Calculated properties

Q: What does PBEsol on HSE06 geometries give for the Si_Al–Zn_Al complex in AlN (charge +1, spin 1/2, about C1 symmetry, nucleus: Al with 4 N at 1.87 to 1.90 Å, 1.9 Å from the atom with the most spin) (remark: the isotropic part lacks core polarization)?
A: The isotropic ²⁷Al HFCC is -15.3 MHz and the ²⁷Al dipolar hyperfine coupling b (A_∥ = a_iso + 2b) is 0.59 MHz.

Q: What does HSE give for C on Al's site next to Ga on Al's site in α-Al2O3 (R-3c) (charge +2, spin 1/2, about C1 symmetry, nucleus: Al with 6 O at 1.83 to 1.97 Å, 1.86 Å from the atom with the most spin) (remark: the isotropic part lacks core polarization)?
A: The isotropic ²⁷Al HFCC is -26.8 MHz and the ²⁷Al dipolar hyperfine coupling b (A_∥ = a_iso + 2b) is 1.19 MHz.